single Si vacancy in the near-interface region of Si3N4 on (001)-oriented Si, 1.2 Å into the Si from interface 1; TASK (remark: one site in one model; one charge is only metastable; the defect moves or rebonds away from this site; includes a wider rearrangement of the stack; its rebonding leaves an atom further out short of a bond; the same calculation in HSE06 missed its lab check); thermodynamic charge-state transition energy (+1/0) from the top of the silicon valence band: -1.82 eV
single Si vacancy in the near-interface region of SiO2 on (111)-oriented Si, 1.5 Å into the Si from interface 2, at a site bonded to 4 Si; r2SCAN (remark: one site in one model; one charge is only metastable; a nearby site is lower; a lower state of another sort isn't counted; includes a wider rearrangement of the stack; the carrier is trapped on other atoms nearby; the same calculation in HSE06 missed its lab check); thermodynamic charge-state transition energy (-1/-2) from the top of the silicon valence band: 1.41 eV
vacancy on the Si site near the interface of the Hf0.5Zr0.5O2/SiO2 layers on Si(001), 7.2 Å into the Si from interface 1, the upper (001) face of Si against SiO2, at a site bonded to 4 Si; TASK (remark: one site in one model; the defect moves or rebonds away from this site; the same calculation in HSE06 missed its lab check); thermodynamic charge-state transition energy (-1/-2) from the top of the silicon valence band: 0.84 eV
N on Si's site near the interface of HfO2 on Si(001), 1.8 Å into the Si from interface 1, the upper (001) face of Si against HfO2; r2SCAN (remark: one site in one model; one charge is only metastable; includes a wider rearrangement of the stack; its rebonding leaves an atom further out short of a bond; the same calculation in HSE06 missed its lab check); thermodynamic charge-state transition energy (-1/-2) from the top of the silicon valence band: 2.40 eV
hydrogen–oxygen-vacancy complex in the vicinity of the Si(001)–Si4O5N2 interface, 0.6 Å into the amorphous Si4O5N2 from interface 1; HISS (remark: one site in one model; the same calculation in HSE06 missed its lab check); thermodynamic charge-state transition energy (+1/0) from the top of the silicon valence band: 0.50 eV; thermodynamic charge-state transition energy (0/-1) from the top of the silicon valence band: 0.90 eV
interstitial H near the interface of HfSiO4 on Si(001), 0.2 Å into the amorphous HfSiO4 from interface 1, the upper (001) face of Si against HfSiO4, bonded to 1 Si at charge +1, bonded to 1 Si at charge -1; r2SCAN (remark: one site in one model; one charge is only metastable; its rebonding leaves an atom further out short of a bond; not converged with the cell's size; the same calculation in HSE06 missed its lab check); thermodynamic charge-state transition energy (+1/0) from the top of the silicon valence band: 1.60 eV
interstitial H near the interfaces of ZrO2 over SiO2 on Si(001), 2.1 Å into the amorphous SiO2 from interface 2, the first interface of SiO2 with ZrO2, bonded to 1 O at charge +1, bonded to 1 Zr at charge -1; TASK (remark: one site in one model; one charge is only metastable; the same calculation in HSE06 missed its lab check); thermodynamic charge-state transition energy (+1/-1) from the top of the silicon valence band: -0.17 eV
single Si vacancy in the near-interface region of Si2N2O on (001)-oriented Si, 0.9 Å into the Si from interface 2, at a site bonded to 1 N + 1 O + 2 Si; HSE06 (remark: one site in one model; a broken-symmetry spin state; this method missed its lab check); thermodynamic charge-state transition energy (+1/0) from the top of the silicon valence band: 0.13 eV; energy from the +1/0 defect level up to the conduction band minimum of silicon: 1.00 eV; (+1/0) charge transition level above the a-Si2N2O VBM: 1.91 eV; Ec − E(+1/0), amorphous Si2N2O: 3.10 eV